Calculated properties

Formula & Space group & Case & Theory & Remark & Result \\
\hline
cadmium telluride & - & Os$_{\mathrm{Cd}}$ defect, spin state with total moment 1 μB for defect charge +1 and 2 μB for defect charge 0 & DD-r2SCAN & the spin is unsure; from an extrapolated curve; such barriers missed their lab check, and real ones can be far lower & classical activation energy for electron capture at charge +1, from the CC diagram 0.52 eV; classical h⁺ capture barrier (CCD curve crossing, q$_{initial}$ = 0) 0.91 eV \\
hexagonal Ti$_{2}$AlC & P6$_{3}$/mmc & Sb$_{\mathrm{C}}$ defect & DFT (r2SCAN) & - & QTAIM atomic charge q(Sb) -1.14 e; Sb magnetic moment 0 μ_B; defect relaxation volume 26.0 Å^3; nearest Sb–Ti separation 2.45 angstrom; nearest Sb–C separation 3.10 angstrom \\
gaseous Ge(OEt)2 & - & name: diethoxogermanium & binary-encounter-Bethe (BEB) theory on G0W0 levels//ωB97X-D3(BJ) & this method missed its lab check & maximum total EI cross section 18.8 Å² \\
rutile stannic oxide & P4$_{2}$/mnm & Tc$_{\mathrm{Sn}}$ defect, charge +1, spin 1, about C2h symmetry, nucleus: Sn with 6 O at 2.05 to 2.14 Å, 3.73 Å from the atom with the most spin, mean of 4 alike & DD-PBE0 on HSE06 geometries & the isotropic part lacks core polarization & isotropic component of the tin-119 hyperfine tensor -35.2 MHz; axial component b of the tin-119 hyperfine tensor (A∥ = A$_{iso}$ + 2b) -2.78 MHz \\